Calculated properties

- BN in the cubic F-43m structure with 3.12% of the B atoms replaced by Cd (2.7×10²¹ cm⁻³), neutral dopants arranged periodically, fixed undoped r2SCAN cell, without spin-orbit interaction: LAK on r2SCAN geometries (remark: not checked against measurements; the valence band edge is ill-defined) calculated average majority-spin in-gap impurity band energy relative to the VBM 0.47 eV, calculated lower edge of the spin-up (majority) impurity band in the bandgap relative to E_V 0.37 eV, calculated majority-spin in-gap impurity band maximum above the valence band edge 0.63 eV, fractional occupation of the majority-spin impurity band in the band gap 100 %, in-gap IB weight on Cd (majority spin, ↑) 19 %, weight on the first coordination shell of Cd of the majority-spin impurity band (IB) within the bandgap 41 %
- Zn2SnO4 (P4122) with Mo on 25% of the Sn sites (3.1×10²¹ cm⁻³), periodic array of neutral dopants, at the undoped r2SCAN lattice, no spin-orbit coupling: HSE06 on r2SCAN geometries (remark: not checked against measurements) calculated average majority-spin in-gap impurity band energy relative to the VBM 1.79 eV, calculated lower edge of the spin-up (majority) impurity band in the bandgap relative to E_V 1.65 eV, calculated majority-spin in-gap impurity band maximum above the valence band edge 1.92 eV, fractional occupation of the majority-spin impurity band in the band gap 100 %, in-gap IB weight on Mo (majority spin, ↑) 71 %, weight on the first coordination shell of Mo of the majority-spin impurity band (IB) within the bandgap 18 %
- Se-site-doped 2H-WSe2 (P63/mmc) with an atomic ratio F/(Se + F) of 1% (3.2×10²⁰ cm⁻³), layered bulk, q = 0 dopants in a periodic supercell, cell fixed at the host r2SCAN+rVV10 lattice, dopant site m, spin-orbit coupling not included: TASK on r2SCAN+rVV10 geometries (remark: not checked against measurements; another form is close in energy, and other methods may prefer it) calculated average majority-spin in-gap impurity band energy relative to the VBM 0.38 eV, calculated lower edge of the spin-up (majority) impurity band in the bandgap relative to E_V 0.38 eV, calculated majority-spin in-gap impurity band maximum above the valence band edge 0.39 eV, fractional occupation of the majority-spin impurity band in the band gap 100 %, in-gap IB weight on F (majority spin, ↑) 6 %, weight on the first coordination shell of F of the majority-spin impurity band (IB) within the bandgap 63 %
- rutile GeO2:W (P42/mnm) with W_Ge on 4.17% of Ge sites, 1.5×10²¹ cm⁻³, q = 0 dopants in a periodic supercell, undoped-host r2SCAN lattice parameters, site symmetry D_2h, scalar-relativistic: r2SCAN (remark: not checked against measurements; another form is close in energy, and other methods may prefer it; dopant states pin the Fermi level, so the carrier count is an estimate) calculated average majority-spin in-gap impurity band energy relative to the VBM 1.69 eV, calculated lower edge of the spin-up (majority) impurity band in the bandgap relative to E_V 1.67 eV, calculated majority-spin in-gap impurity band maximum above the valence band edge 1.70 eV, fractional occupation of the majority-spin impurity band in the band gap 100 %, in-gap IB weight on W (majority spin, ↑) 77 %, weight on the first coordination shell of W of the majority-spin impurity band (IB) within the bandgap 6 %
- P-4m2 InAlP2 doped with 1.4×10²¹ cm⁻³ Ge (12.5% of the In sites), neutral dopants arranged periodically in an ordered alloy, fixed undoped r2SCAN cell, without spin-orbit interaction: LAK on r2SCAN geometries (remark: not checked against measurements) calculated average majority-spin in-gap impurity band energy relative to the VBM 1.87 eV, calculated lower edge of the spin-up (majority) impurity band in the bandgap relative to E_V 1.51 eV, calculated majority-spin in-gap impurity band maximum above the valence band edge 2.02 eV, fractional occupation of the majority-spin impurity band in the band gap 97 %, in-gap IB weight on Ge (majority spin, ↑) 28 %, weight on the first coordination shell of Ge of the majority-spin impurity band (IB) within the bandgap 44 %
- S-site-doped 2H-WS2 (P63/mmc) with an atomic ratio F/(S + F) of 1% (3.7×10²⁰ cm⁻³), layered bulk, q = 0 dopants in a periodic supercell, cell fixed at the host r2SCAN+rVV10 lattice, dopant site m, spin-orbit coupling not included: r2SCAN on r2SCAN+rVV10 geometries (remark: not checked against measurements; another form is close in energy, and other methods may prefer it) calculated average majority-spin in-gap impurity band energy relative to the VBM 0.31 eV, calculated lower edge of the spin-up (majority) impurity band in the bandgap relative to E_V 0.30 eV, calculated majority-spin in-gap impurity band maximum above the valence band edge 0.31 eV, fractional occupation of the majority-spin impurity band in the band gap 100 %, in-gap IB weight on F (majority spin, ↑) 6 %, weight on the first coordination shell of F of the majority-spin impurity band (IB) within the bandgap 61 %
- AlN (P63mc) at a doping level of 1.3×10²¹ cm⁻³ (2.78% substitution of N by S), neutral dopant array, unrelaxed cell (undoped r2SCAN lattice), site symmetry m, SOC off: LAK on r2SCAN geometries (remark: not checked against measurements) calculated average majority-spin in-gap impurity band energy relative to the VBM 4.05 eV, calculated lower edge of the spin-up (majority) impurity band in the bandgap relative to E_V 3.91 eV, calculated majority-spin in-gap impurity band maximum above the valence band edge 4.12 eV, fractional occupation of the majority-spin impurity band in the band gap 100 %, in-gap IB weight on S (majority spin, ↑) 0.0 %, weight on the first coordination shell of S of the majority-spin impurity band (IB) within the bandgap 21 %
- 2H polytype of WSe2 (P63/mmc) with rhenium replacing 12.5% of the tungsten (2.0×10²¹ dopant atoms per cm³), layered bulk, q = 0 dopants in a periodic supercell, cell fixed at the host r2SCAN+rVV10 lattice, dopant site mm2, spin-orbit coupling not included: HSE06 on r2SCAN+rVV10 geometries (remark: not checked against measurements; another form is close in energy, and other methods may prefer it; its carriers are neither clearly free nor bound) calculated average majority-spin in-gap impurity band energy relative to the VBM 0.84 eV, calculated lower edge of the spin-up (majority) impurity band in the bandgap relative to E_V 0.44 eV, calculated majority-spin in-gap impurity band maximum above the valence band edge 1.23 eV, fractional occupation of the majority-spin impurity band in the band gap 89 %, in-gap IB weight on Re (majority spin, ↑) 30 %, weight on the first coordination shell of Re of the majority-spin impurity band (IB) within the bandgap 19 %
- O-substituted AlP (F-43m, 3.12% O occupancy on the P site, 7.6×10²⁰ cm⁻³), ordered neutral dopants, r2SCAN lattice parameters of the pristine host, site symmetry 3m, spin-orbit coupling neglected: LAK on r2SCAN geometries (remark: not checked against measurements) calculated average majority-spin in-gap impurity band energy relative to the VBM 1.49 eV, calculated lower edge of the spin-up (majority) impurity band in the bandgap relative to E_V 1.32 eV, calculated majority-spin in-gap impurity band maximum above the valence band edge 1.54 eV, fractional occupation of the majority-spin impurity band in the band gap 100 %, in-gap IB weight on O (majority spin, ↑) 13 %, weight on the first coordination shell of O of the majority-spin impurity band (IB) within the bandgap 37 %
- MgZnO2 (Pmc21) with Mo on 12.5% of the Zn sites (2.6×10²¹ cm⁻³), ordered alloy, periodic array of neutral dopants, at the undoped r2SCAN lattice, site symmetry m, no spin-orbit coupling: LAK on r2SCAN geometries (remark: not checked against measurements; the host is distorted throughout the cell; another form is close in energy, and other methods may prefer it; the valence band edge is ill-defined) calculated average majority-spin in-gap impurity band energy relative to the VBM 1.85 eV, calculated lower edge of the spin-up (majority) impurity band in the bandgap relative to E_V 1.25 eV, calculated majority-spin in-gap impurity band maximum above the valence band edge 2.06 eV, fractional occupation of the majority-spin impurity band in the band gap 100 %, in-gap IB weight on Mo (majority spin, ↑) 53 %, weight on the first coordination shell of Mo of the majority-spin impurity band (IB) within the bandgap 12 %
- Ga-doped diamond (Fd-3m) with [Ga] = 1.4×10²¹ cm⁻³ (0.781 at.% on C sites), neutral dopants arranged periodically, fixed undoped r2SCAN cell, without spin-orbit interaction: TASK on r2SCAN geometries (remark: not checked against measurements; its carriers are neither clearly free nor bound; the valence band edge is ill-defined) calculated average majority-spin in-gap impurity band energy relative to the VBM 0.15 eV, calculated lower edge of the spin-up (majority) impurity band in the bandgap relative to E_V -0.08 eV, calculated majority-spin in-gap impurity band maximum above the valence band edge 0.49 eV, fractional occupation of the majority-spin impurity band in the band gap 82 %, in-gap IB weight on Ga (majority spin, ↑) 18 %, weight on the first coordination shell of Ga of the majority-spin impurity band (IB) within the bandgap 26 %
- Tl-substituted 4H-SiC (P63mc, dopant concentration 7.6×10²⁰ cm⁻³, 1.56% of C positions), charge-neutral periodic doping, hexagonal site bonded to 4 silicon atoms, cell fixed to the undoped r2SCAN lattice, dopant site symmetry 3m, no spin-orbit interaction: TASK on r2SCAN geometries (remark: not checked against measurements; another form is close in energy, and other methods may prefer it) calculated average majority-spin in-gap impurity band energy relative to the VBM 1.46 eV, calculated lower edge of the spin-up (majority) impurity band in the bandgap relative to E_V 1.25 eV, calculated majority-spin in-gap impurity band maximum above the valence band edge 1.78 eV, fractional occupation of the majority-spin impurity band in the band gap 100 %, in-gap IB weight on Tl (majority spin, ↑) 32 %, weight on the first coordination shell of Tl of the majority-spin impurity band (IB) within the bandgap 24 %
- Mo-site-doped 2H-MoS2 (P63/mmc) with an atomic ratio Tc/(Mo + Tc) of 4.17% (7.7×10²⁰ cm⁻³), layered bulk, q = 0 dopants in a periodic supercell, cell fixed at the host r2SCAN+rVV10 lattice, dopant site mm2, spin-orbit coupling not included: LAK on r2SCAN+rVV10 geometries (remark: not checked against measurements; another form is close in energy, and other methods may prefer it) calculated average majority-spin in-gap impurity band energy relative to the VBM 0.58 eV, calculated lower edge of the spin-up (majority) impurity band in the bandgap relative to E_V 0.42 eV, calculated majority-spin in-gap impurity band maximum above the valence band edge 0.65 eV, fractional occupation of the majority-spin impurity band in the band gap 100 %, in-gap IB weight on Tc (majority spin, ↑) 30 %, weight on the first coordination shell of Tc of the majority-spin impurity band (IB) within the bandgap 15 %
- Mo-substituted α-Ga2O3 (R-3c) ([Mo] = 2.6×10²¹ cm⁻³, 6.25% of Ga sites), neutral dopants arranged periodically, fixed undoped r2SCAN cell, without spin-orbit interaction: LAK on r2SCAN geometries (remark: not checked against measurements) calculated average majority-spin in-gap impurity band energy relative to the VBM 2.74 eV, calculated lower edge of the spin-up (majority) impurity band in the bandgap relative to E_V 2.67 eV, calculated majority-spin in-gap impurity band maximum above the valence band edge 2.86 eV, fractional occupation of the majority-spin impurity band in the band gap 100 %, in-gap IB weight on Mo (majority spin, ↑) 79 %, weight on the first coordination shell of Mo of the majority-spin impurity band (IB) within the bandgap 13 %
- molybdenum-doped α-Ga2O3, R-3c, with Mo substituting for 1.56% of the Ga atoms (6.5×10²⁰ /cm³), neutral dopants arranged periodically, fixed undoped r2SCAN cell, without spin-orbit interaction: LAK on r2SCAN geometries (remark: not checked against measurements) calculated average majority-spin in-gap impurity band energy relative to the VBM 2.67 eV, calculated lower edge of the spin-up (majority) impurity band in the bandgap relative to E_V 2.63 eV, calculated majority-spin in-gap impurity band maximum above the valence band edge 2.75 eV, fractional occupation of the majority-spin impurity band in the band gap 100 %, in-gap IB weight on Mo (majority spin, ↑) 79 %, weight on the first coordination shell of Mo of the majority-spin impurity band (IB) within the bandgap 13 %
- β-Ga2O3 (space group C2/m) doped with 6.3×10²⁰ cm⁻³ Nb substituting for 1.67% of the Ga, periodically repeated neutral dopants, site with 6 O neighbors and point symmetry m, r2SCAN lattice constants of the pristine host, no SOC: r2SCAN (remark: not checked against measurements; dopant states pin the Fermi level, so the carrier count is an estimate) calculated average majority-spin in-gap impurity band energy relative to the VBM 2.74 eV, calculated lower edge of the spin-up (majority) impurity band in the bandgap relative to E_V 2.73 eV, calculated majority-spin in-gap impurity band maximum above the valence band edge 2.74 eV, fractional occupation of the majority-spin impurity band in the band gap 100 %, in-gap IB weight on Nb (majority spin, ↑) 79 %, weight on the first coordination shell of Nb of the majority-spin impurity band (IB) within the bandgap 9 %
- AlSb (F-43m) with Ge on 6.25% of the Al sites (1.1×10²¹ cm⁻³), periodic array of neutral dopants, at the undoped r2SCAN+rVV10 lattice, no spin-orbit coupling: HSE06 on r2SCAN geometries (remark: not checked against measurements; its carriers are neither clearly free nor bound) calculated average majority-spin in-gap impurity band energy relative to the VBM 1.26 eV, calculated lower edge of the spin-up (majority) impurity band in the bandgap relative to E_V 0.80 eV, calculated majority-spin in-gap impurity band maximum above the valence band edge 1.37 eV, fractional occupation of the majority-spin impurity band in the band gap 76 %, in-gap IB weight on Ge (majority spin, ↑) 21 %, weight on the first coordination shell of Ge of the majority-spin impurity band (IB) within the bandgap 48 %
- cubic SiC (3C, F-43m) with 6.25% of the silicon atoms replaced by cadmium (3.0×10²¹ cm⁻³), neutral dopants arranged periodically, fixed undoped r2SCAN cell, without spin-orbit interaction: r2SCAN (remark: not checked against measurements; its carriers are neither clearly free nor bound; the valence band edge is ill-defined) calculated average majority-spin in-gap impurity band energy relative to the VBM 0.10 eV, calculated lower edge of the spin-up (majority) impurity band in the bandgap relative to E_V -0.09 eV, calculated majority-spin in-gap impurity band maximum above the valence band edge 0.28 eV, fractional occupation of the majority-spin impurity band in the band gap 100 %, in-gap IB weight on Cd (majority spin, ↑) 14 %, weight on the first coordination shell of Cd of the majority-spin impurity band (IB) within the bandgap 37 %